- Sr3RuO6 [C2/m], -1.5% uniaxial deformation along [100]: WC net moment 0.20 μB/atom
- Ni7Ge [P-6m2]: HSE06 (remark: doubtful: the run may have ended in a false, metastable or unconverged electronic or spin state) lowest optical phonon at the zone centre (negative if imaginary) -431.4 cm⁻¹